DFT results

- the gas-phase dissociative electron attachment e⁻ + HfCl3(NH3) → HfCl2(NH3)⁻ + Cl: CCSD(T)//ωB97X-D3(BJ) (remark: not checked against measurements) thermochemical threshold at 0 K 4.60 eV
- gas-phase dissociative ionization e⁻ + Al(OiPr) → Al + OiPr⁺ (rearranged) + 2 e⁻: B2GP-PLYP-D3(BJ)//ωB97X-D3(BJ) (remark: not checked against measurements) thermochemical threshold at 0 K 10.73 eV
- gas-phase ion-pair formation e⁻ + ScCl2(OEt) → ScCl(OEt)⁺ + Cl⁻ + e⁻: PBE0-D3(BJ)//ωB97X-D3(BJ) (remark: not checked against measurements) thermochemical threshold at 0 K 7.93 eV
- the gas-phase dissociative electron attachment e⁻ + InMe2(NHMe) → InMe(NHMe) + CH3⁻: CCSD(T)//ωB97X-D3(BJ) (remark: not checked against measurements) thermochemical threshold at 0 K 2.68 eV
- gas-phase dissociative electron attachment e⁻ + Hf(EtCp)(NMe2)2 → Hf(EtCp)(NMe2) + NMe2⁻: r²SCAN-D4//ωB97X-D3(BJ) (remark: not checked against measurements) thermochemical threshold at 0 K 3.54 eV
- gas-phase dissociative electron attachment e⁻ + AlMe2(GeH3) → AlMe2 + GeH3⁻: ωB97M-V//ωB97X-D3(BJ) (remark: not checked against measurements) thermochemical threshold at 0 K 1.39 eV
- the gas-phase ion-pair formation e⁻ + CH3CCl3 → CCl3CH2⁺ (rearranged) + H⁻ + e⁻, parent molecule: 1,1,1-trichloroethane: r²SCAN-D4//ωB97X-D3(BJ) (remark: not checked against measurements) thermochemical threshold at 0 K 11.09 eV
- gas-phase dissociative electron attachment e⁻ + GeMe2Cl2 → GeMeCl2 + CH3⁻: CCSD(T)//ωB97X-D3(BJ) (remark: not checked against measurements) thermochemical threshold at 0 K 3.39 eV
- RhCl⁺ formation from gas-phase RhHCl (e⁻ + RhHCl → RhCl⁺ + H + 2e⁻): PBE0-D3(BJ)//ωB97X-D3(BJ) (remark: not checked against measurements) thermochemical threshold at 0 K 11.36 eV
- gas-phase electron-impact dissociative ionization SnCl3(OAc) + e⁻ → Cl⁺ + SnCl2(OAc) + 2e⁻: r²SCAN-D4//ωB97X-D3(BJ) (remark: not checked against measurements) thermochemical threshold at 0 K 16.46 eV
- electron-induced ion-pair dissociation of gaseous AgCl(CO) into CO⁺ and AgCl⁻: ωB97M-V//ωB97X-D3(BJ) (remark: not checked against measurements) thermochemical threshold at 0 K 13.77 eV
- the gas-phase dissociative electron attachment e⁻ + MnF4 → MnF3 + F⁻: r²SCAN-D4//ωB97X-D3(BJ) (remark: not checked against measurements) thermochemical threshold at 0 K -0.21 eV
- gas-phase dissociative ionization e⁻ + HfCl2(OMe)2 → HfCl(OMe)2 + Cl⁺ + 2 e⁻: PBE0-D3(BJ)//ωB97X-D3(BJ) (remark: not checked against measurements) thermochemical threshold at 0 K 18.25 eV
- gas-phase dissociative electron attachment e⁻ + GeMe3(OMe) → GeMe2(OMe)⁻ + CH3: ωB97M-V//ωB97X-D3(BJ) (remark: not checked against measurements) thermochemical threshold at 0 K 1.85 eV
- process SrCl(g) + e⁻ → Sr⁺(g) + Cl(g) + 2e⁻: ωB97M-V//ωB97X-D3(BJ) (remark: not checked against measurements) thermochemical threshold at 0 K 9.91 eV
- the gas-phase dissociative ionization e⁻ + SiCl4(NHMe2) → SiCl3(NHMe2)⁺ + Cl + 2 e⁻: PBE0-D3(BJ)//ωB97X-D3(BJ) (remark: not checked against measurements) thermochemical threshold at 0 K 9.17 eV